Simulation summary

copper gallium oxide Cu₂GaO₄ [I4₁/amd], (112) slab; DFT (r2SCAN); specific surface energy 1.15 J/m²
Ca₂LaCd₂Ge₂O₈(AsO₄) [I4₁/acd]; hybrid DFT (HSE06); theoretical bandgap energy 3.80 eV
silver mercury iodide AgHgI₂ [P1̄], (011) slab; r2SCAN+rVV10; specific surface energy 0.19 J/m²
In₈Al₄SbAs₁₁ [Pm], H interstitial; r2SCAN+rVV10, against HSE06's band edges; donor CTL below the CB minimum 0.50 eV; acceptor transition level relative to the valence band maximum 0.62 eV; depth of the defect's deepest level from the nearer band edge 0.50 eV; formation energy of H_i⁺ at the VBM 1.23 eV
Y-Rh-Pd compound Y₄RhPd₁₅ [P4/mmm]; DFT (r2SCAN); ΔEf -0.67 eV/atom
LaYO2(CN2) [P21/m]; hybrid DFT (HSE06); theoretical bandgap energy 5.01 eV
CuAsF₆ [R3̄]; DFT (r2SCAN); V/N 13.0 Å^3/atom
La₆MgO₄(PO₄)₄ [P1̄]; hybrid DFT (HSE06); V/N 13.7 Å^3/atom
Sc₂HfC₂I [P6₃/mmc]; DFT (r2SCAN); modulus of rigidity (G) 84 GPa; elastic modulus 203 GPa
sodium mercury fluoride Na₂HgF₄ [Fd3̄m]; r2SCAN+rVV10; crystallographic density Dx 5.21 g cm⁻³; energy relative to the most stable decomposition products 59 meV atom⁻¹; cohesive energy 3.29 eV/atom
Na(NH₃)I [P2₁/m]; r2SCAN+rVV10; ΔEf -0.73 eV/atom
TlAg₆Cu₆Al₁₁S₂₄ [P1]; r2SCANh; theoretical E_gap with SO coupling 1.07 eV; energy relative to the most stable decomposition products 64 meV atom⁻¹
magnesium scandium aluminum oxide MgSc₄Al₆O₁₆ [P2/c]; DD-r2SCANH; offset of the lowest direct gap above the band gap computed with DD-r²SCANH 0.13 eV
scandium platinum arsenide ScPtAs [F4̄3m]; DFT (r2SCAN); ΔEf -1.26 eV/atom
AlSiCN [Pmn21], carriers: holes; hybrid DFT (HSE06); HSE06 hole effective mass along the lightest direction 0.28 m0; assured DOS mass md* for holes from HSE06 0.81 m0; valence-band Nv*K* at the HSE06 level 1.5; assured valence-band Fermi surface complexity factor Nv*K* from HSE06 1.5; minimum vertical separation between the two highest valence bands near the VBM (HSE06) 0.10 eV
GeSb₃Te₆ [P2₁/m]; r2SCAN+rVV10; V/N 32.8 Å^3/atom
lithium tantalum molybdenum selenide Li₅TaMo₅Se₈ [P1], neutral Se vacancy; r2SCANh; M_tot(with vacancy) − M_tot(pristine) 0.00 Bohr magnetons
KCu16Be7Si8Te31Br [Cm]; HSEsol; net magnetization 0.00 μB per atom
LiAl₅Sb₄Te₂ [C2]; DFT (r2SCAN); modulus of rigidity (G) 25 GPa; elastic modulus 63 GPa
lead ruthenium oxide Pb₃Ru₃O₁₀ [P23], neutral O vacancy, O-rich growth conditions; DFT (r2SCAN); E_f 1.64 eV
calcium neodymium osmium silicide CaNd₂Os₃Si₉ [Fmm2]; DFT (r2SCAN) (remark: 4f levels left out); theoretical bandgap energy 0.00 eV
magnesium zirconium nitride MgZr₂N₃ [I4/mmm]; DFT (r2SCAN); incompressibility 232 GPa
NbO(AsO₄) [P4/n], neutral O vacancy, O-rich growth conditions; DFT (r2SCAN); E_f 2.51 eV
Sc₄Se₂S [Cmmm]; DFT (r2SCAN); incompressibility 78 GPa